HISS run on oxygen-vacancy–hydrogen complex near the interface of m-HfO2(001) grown on a-SiO2, 0.8 Å from interface 2 in m-HfO2 (remark: one site in one model; the same calculation in HSE06 missed its lab check) finished: height of the +1/0 charge-state transition level above the valence band maximum of monoclinic HfO2 = 5.57 eV